Simulation summary

Task: estimate the r2SCAN+rVV10 result for an F atom (bonded to Mo, and to Hf of the surface; one of 2 alike) of intact adsorbed MoF6 on bare monoclinic HfO2(001) (coverage 0.95 per nm²) (remark: the surface is metastable, as it has a lower form; partly dissociated, with a bond stretched by over 18%; at best metastable, as a reacted form is lower; a bond of the surface opens).
Answer: bond length F-Mo 2.03 Å, bond length F-Hf (to the surface) 2.18 Å and height above the adsorbate-free surface's top heavy atom 1.0 Å